Simulation summary

## monoclinic SSb6Se3Te5 (Cm)
OFR2 results
remark: doubtful: the gap is so narrow that the bands may be inverted
hole eff. mass (directional harmonic avg.): 0.276 m_e